Calculated properties

Crystal & Space group & Case & Theory & Remark & Fermi velocity averaged over the Fermi surface [×10⁵ m/s] \\
\hline
hexagonal Ni2SbTe2 & #194 & cell and coordinates from the r²SCAN meta-GGA & DFT-PBEsol & without dispersion, so weakly bound layers or chains may lie too far apart & 4.75 \\